DFT results

Q: What does PET-OMAD-S (machine-learned potential) give for the HgP4 (010) surface (space group P2_1/c, No. 14) (15.6 Å thick film)?
A: The surface energy is 0.61 J/m².

Q: What does PBEsol give for the ordered In0.5Al0.5N (110) surface (space group I-42d, No. 122) (6.6 Å thick film)?
A: The surface energy is 1.92 J/m².

Q: What does PBEsol give for the rhombohedral antimony (10-11) surface (space group R-3m, No. 166) (10.8 Å thick film) (remark: doubtful: it includes the strain energy of another functional's geometry)?
A: The surface energy is 0.44 J/m².

Q: What does PW91 give for the (010) surface of SnGeTe2 (space group Cm) (8.5 Å film) (remark: doubtful: it includes the strain energy of another functional's geometry)?
A: The surface energy is 0.18 J/m².

Task: estimate the PET-OMat-S (machine-learned potential) result for the hcp cobalt (0001) surface (space group P6_3/mmc, No. 194) (5.9 Å thick film).
Answer: surface energy 2.13 J/m²
In experiments on Co (β (HCP), P63/mmc), the mean surface energy is 2.1 J/m².

Task: estimate the BKS (force field) result for the (001) surface of low cristobalite (silica) (15.8 Å thick film).
Answer: surface energy 3.12 J/m²
Experiment gives SiO2 (amorphous) a mean surface energy of 0.259 J/m² (296 K, surface enthalpy, dried precipitated silica gel, heat of solution calorimetry).

Task: estimate the r2SCAN result for the AlTa (11-20) surface (space group P-6m2, No. 187) (4.4 Å thick film) (remark: doubtful: it includes the strain energy of another functional's geometry).
Answer: surface energy 2.06 J/m²

Q: What does PBEsol give for the WC-type vanadium nitride (11-20) surface (6.8 Å thick film)?
A: The surface energy is 3.66 J/m².

Q: What does WC give for the tantalum pentoxide (010) surface (space group Cmmm, No. 65) (19.5 Å thick film) (remark: doubtful: it includes the strain energy of another functional's geometry)?
A: The surface energy is 0.79 J/m².

Task: estimate the PBEsol result for the (110) surface of Li4SrN2 (space group I41/amd) (5.3 Å film).
Answer: surface energy 1.18 J/m²

Q: What does LDA give for the W2NbTaO8 (010) surface (space group Cmmm, No. 65) (3.5 Å thick film)?
A: The surface energy is 1.69 J/m².

Task: estimate the EAM (force field) result for the α-zirconium (0001) surface (space group P6_3/mmc, No. 194) (12.8 Å thick film).
Answer: surface energy 1.53 J/m²
Experimentally, Zr (α (hcp), P63/mmc) has a mean surface energy of 1.9 J/m².

Task: estimate the PET-OMAD-S (machine-learned potential) result for the (10-10) surface of Zr2CAl MAX phase (space group P63/mmc) (8.5 Å film).
Answer: surface energy 2.12 J/m²

Task: estimate the LDA result for the (110) surface of B2 CoFe (space group Pm-3m) (11.9 Å film) (remark: doubtful: it includes the strain energy of another functional's geometry).
Answer: surface energy 3.04 J/m²

Q: What does r2SCAN give for the Cd2SrSb2 (11-20) surface (space group P-3m1, No. 164) (7.1 Å thick film) (remark: doubtful: it includes the strain energy of another functional's geometry)?
A: The surface energy is 0.55 J/m².

Q: What does PBE give for the Al3Pt2 (10-10) surface (space group P-3m1, No. 164) (3.7 Å thick film)?
A: The surface energy is 1.85 J/m².